{"formula": "Ag2Zr", "sg": "I4/mmm, no. 139", "xc": "r2SCAN", "enthalpy of formation [eV/atom]": 0.0}
{"formula": "CuRu6Ta5", "sg": "Immm, no. 71", "case": "neutral interstitial hydrogen atom, simulation box of 24 atoms", "xc": "r2SCAN", "density of states N(E) averaged over approximately E_F ± 0.4 eV [states/eV per atom]": 0.527}